1. Sr3Al2As4 (C2/c): DFT-r2SCAN bulk modulus B 49 GPa
2. InNb₃O₉ (P2₁): DFT-r2SCAN ε∞ 5.41, frequency of the softest optical mode at the Brillouin-zone center 57 1/cm, frequency of the highest optical mode at the Γ point (LO–TO splitting included) 959 1/cm, average polar-mode frequency ⟨ω⟩ 119 1/cm
3. Mn₄Fe₃Al (Immm): DFT-r2SCAN modulus of rigidity (G) 70 GPa, Young modulus 173 GPa
4. Ag₃NbTe₄ (P4̄3m): Meep, on r2SCAN+rVV10 with the gap of HSE06 WGP extinction ratio at λ = 365 nm 14.9 dB, wire grid polariser transmission at 365 nm 71 %